At the rev-vdW-DF2 level, CO-precovered Rh(111) (9.9 CO per nm²) with adsorbed O₃ (1.01 nm² cell) (remark: it may split as it lands) shows a net Bader charge on the adsorbate of -0.67 e, a work function change on adsorption of -0.07 eV and a highest harmonic wavenumber of the adsorbate of 820 cm-1.
At the PBEsol on HSE06 geometries level, a defect pair of Au at a substitutional site and S at a substitutional site in Si (silicon) (charge +1, spin 1, about C3v symmetry, nucleus: Au with 3 Si at 2.40 Å and 1 S at 2.71 Å, part of the defect and with the most spin) (remark: transition-metal guests' couplings missed their lab check; the ground state is unsure; the orbital term is left out, and may be large) shows an isotropic ¹⁹⁷Au hyperfine coupling a of -19.8 MHz and an axial ¹⁹⁷Au hyperfine coupling b (A∥ = a + 2b) of -8.92 MHz.
At the RPBE on rescaled PBEsol geometries level, the (20-23) surface of Co (P63/mmc) (unreconstructed, terrace ending in a close pair of planes, vicinal to (10-11), second lowest-energy edge termination in PBEsol, whose least coordinated atom is Co with 7 neighbours) (remark: not checked against measurements) shows a surface energy of 2.2 J/m2. Experiment gives Co (phase not stated) a mean surface energy of 1.95 J/m² (at melting point).
According to LC-ωPBE-D3(BJ)/SMD//B3LYP-D4, the solution-phase reaction Si(NH₂)(OSiH₃)₂(NHSiH₃) + H₂O₂ → SiH₃(NH₂) + Si(NH₂)(OOH)(OSiH₃)₂ (solvent: water) (undissociated molecules at 1 mol/L in pure water, no explicit solvent) (remark: checked against only a few measurements) has a Gibbs energy of reaction at 25 °C of -5.6 kJ/mol.
According to r²SCAN with HSE06 band edges, Pb on Si's site in Si2CN4 (Aea2) has a highest stable charge of 0.00 e and a lowest stable charge of -2 e.
At the HSE06 (relaxed in HSE06) level, chlorine substituting for oxygen in amorphous gallium zinc oxide with Ga:Zn = 1:5 (remark: a learned potential made the glass; not checked against measurements) shows a standard deviation over sites of the reaction energy of filling the O vacancy (from ½Cl2, charge +2 when empty and +1 when filled, Fermi level at the conduction band minimum) of 0.72 eV.
At the LAK on r²SCAN geometries level, a Zn atom (bonded to 4 O; 3.74 Å from the defect) at interstitial H (charge +1; as a hydroxyl; nearest metals Ga at 2.4 Å, Zn at 2.5 Å, Ga at 2.6 Å, Ga at 3.0 Å and Ga at 3.1 Å) in amorphous GaZnO_x (Ga/Zn = 2/1) (remark: such values missed their lab check; a learned potential made the glass; the sign means little, as η is near 1) shows a quadrupole coupling C_Q of ⁶⁷Zn of 10.7 MHz.
According to HISS, C substituting for N in cubic BN (boron nitride) (F4̄3m, no. 216) (net spin 1 μB at charge 0 and 0 μB at charge -1) (remark: from an extrapolated curve; such barriers missed their lab check, and real ones can be far lower) has a classical capture barrier from the configuration-coordinate curves (hole capture at charge -1) of 0.13 eV.
According to rev-vdW-DF2, the reaction Ni(iPr-dad)* → Ni(CH3CH(CH3)NCHCHNC(CH3)CH3)* + H* on Al-terminated Ni2Al3(10-11) (iPr-dad: 1,4-diisopropyl-1,4-diazabutadiene) has a C-H distance in the transition state (breaking bond) of 1.72 Å, a magnitude of the transition state's imaginary frequency (rigid slab) of 487 cm-1, a net Bader charge on the adsorbate in the transition state of -2.69 e and a zero-point correction to the forward barrier of -0.17 eV.
According to B3LYP-D4/C-PCM with no outer waters, aqueous [In(C4H4O6)(OH)(H2O)4] (octahedral, singlet, ligand bound by 1 carboxyl O, protonated at alcohol O ×2; ligand, in any protonation state: L-tartrate) has a highest harmonic wavenumber of 3809 cm-1.
According to DFT (r2SCAN), CdTe (F-43m) with Al replacing 1.56% of the Cd atoms (2.3×10²⁰ cm⁻³) (periodic array of neutral dopants, at the undoped r2SCAN+rVV10 lattice, site symmetry -43m) (remark: not checked against measurements) has a mean nearest-neighbor distance of Al of 2.658 Å, a displacement of Al from the lattice site of 0.00 Å and a mean nearest-neighbor distance of the replaced atom in the undoped host of 2.822 Å.
According to HSE06 ΔSCF on r²SCAN+rVV10 geometries, an F atom (bonded to Ta; accepting an H bond from O; one of 4 alike) of intact adsorbed TaF5 on α-cristobalite SiO₂(101) slab terminated by 2.4 Me3SiO and 2.4 OH groups per nm² of surface (coverage 0.61 per nm²) (remark: not checked against measurements; one of several forms of this termination) has a core-level F 1s binding-energy shift (relative to F bonded to Ta in gaseous TaF5, a mean over 5 such atoms) of -2.51 eV.